Computed values

crystal; case; method; remark; absolute HOMO level on the vacuum scale, atom side [eV]; LUMO level, with the atom-side vacuum level as zero [eV]
one Sc atom on suspended single-layer 1H-MoTe2 containing one Mo vacancy; where it lands, in a periodic sheet of 62 atoms; r2SCAN+rVV10; -; -4.32; -3.88
one V atom on suspended single-layer 1H-MoSe2 with a vacancy cluster of one Mo plus its six nearest-neighbour Se atoms; where it lands, in a periodic sheet of 74 atoms; HSE06+rVV10 on r2SCAN+rVV10 geometries; -; -5.54; -4.84
one Zn atom on a free-standing octahedral (1T) PtS2 monolayer missing one S atom from its upper face; where it lands from above, in a periodic sheet of 47 atoms; r2SCAN+rVV10; -; -5.77; -5.08
one Cs atom on free-standing monolayer 1T-ZrS2 with two S vacancies, one in each face and as close as they can be; where it lands, in a periodic sheet of 46 atoms; r2SCAN+rVV10; -; -4.11; -3.97
one Nb atom on free-standing monolayer 1T-PtSe2 with two Se vacancies, one in each face and as close as they can be; where it lands, in a periodic sheet of 46 atoms; r2SCAN+rVV10; -; -5.29; -4.83
one Sr atom on free-standing monolayer 1T-HfS2 with two S vacancies, one in each face and as close as they can be; where it lands, in a periodic sheet of 46 atoms; HSE06+rVV10 on r2SCAN+rVV10 geometries; the spin state depends on the k-mesh; -3.96; -3.68